Computed values

| Formula | System | Method | Remark | Result |
|---|---|---|---|---|
| bromine-doped 2H-WS₂ (P63/mmc) at a doping concentration of 2.3×10²¹ cm⁻³ (6.25% of S sites) | bulk layered crystal, periodic array of neutral dopants, at the undoped r2SCAN+rVV10 lattice, no spin-orbit coupling | r2SCAN on r2SCAN+rVV10 geometries | the same calculation in HSE06 missed its lab check | computed change in the band gap on doping (between the host-like band edges) -0.198 eV |
| gas-phase reaction Pt(CH3)3Cp → Pt(CH3)Cp + C2H6 | - | transition-state theory on r2SCAN-D4//PBE0-D3(BJ) with Lindemann falloff | the same calculation in ωB97M-V missed its lab check on main-group rates | log10 of the rate constant in s⁻¹ (300 °C, in 100 Pa of N2) -5.5 |
| a-Si:H with C_H = 10 at.% (simulation cell: H₁₂Si₁₀₈) | one CO2 molecule, at one cell's lowest site, centred 2.36 Å from the nearest atom of the undisturbed glass, closest contact O to H 2.32 Å | PBE0-D3(BJ) on r2SCAN+rVV10 geometries | not checked against measurements; a learned potential made the glass; for the intact gas, which may also react with the glass | solution energy (from the free gas, negative if bound) -0.26 eV |
| amorphous SiO2 with 4.1 OH per nm² | reaction O-H* + Ta(NMe2)5 → O-Ta(NMe2)4* + HNMe2 (Ta(NMe2)5 = pentakis(dimethylamido)tantalum) at a full inhibitor layer of acetic acid (bound by AcOH + OH* → C2H3O2* + H2O; 3.4 per nm²), 1.45 nm² cell | rev-vdW-DF2//r2SCAN+rVV10 | not checked against measurements; one patch of a glass that a learned potential made; the slab has a lower form | transition-state energy (relative to the separated reactants) 0.91 eV; activation barrier (from the adsorbed state) 1.50 eV; shift of the transition-state energy by the inhibitor (inhibited less uninhibited surface, each at its best site) 2.00 eV; reaction energy (from the separated reactants to the separated products) 0.06 eV |